{"compound": "Ni at the coincidence interface of Ru(0001) with Ti-terminated TiN(111)", "system": "most stable site, one solute atom per 1.01 nm², matched at 16:13 surface cells, rotated by 13.9°, TiN strained by 0.3% and 0.3%", "method": "r2SCAN meta-GGA", "remark": "an idealized interface, with no sites tried inside the TiN", "nearest Ti neighbor distance of the Ni solute [Å]": 2.38, "nearest Ru neighbor distance of the Ni solute [Å]": 2.53, "Bader charge of the Ni solute [e]": -0.27, "Hirshfeld magnetic moment of the Ni solute [μ_B]": 0.00, "V_Voronoi of the Ni solute [Å^3]": 13.4}
{"compound": "Ni at the Cu(111)/TiN(111) coincidence interface with Ti-terminated TiN", "system": "most stable site, one solute atom per 0.66 nm², matched at 4:3 surface cells, rotated by 30°, TiN strained by -2.4% and -2.4%", "method": "r2SCAN meta-GGA", "remark": "an idealized interface, with no sites tried inside the TiN", "nearest Ti neighbor distance of the Ni solute [Å]": 2.35, "nearest Cu neighbor distance of the Ni solute [Å]": 2.40, "Bader charge of the Ni solute [e]": -0.40, "Hirshfeld magnetic moment of the Ni solute [μ_B]": 0.00, "V_Voronoi of the Ni solute [Å^3]": 12.3}